A Zn atom (bonded to 4 O; 2.42 Å from the defect) at interstitial H (charge +1; as a hydroxyl; nearest metals Zn at 2.4 Å, Zn at 2.5 Å, Zn at 2.6 Å, In at 2.7 Å and Zn at 2.9 Å) in amorphous InGaZnO4 was studied in DFT (r2SCAN) (remark: such values missed their lab check; a learned potential made the glass; includes a lasting rearrangement of the glass), where its quadrupole coupling C_Q of ⁶⁷Zn equals -18.4 MHz and its field-gradient asymmetry η equals 0.56.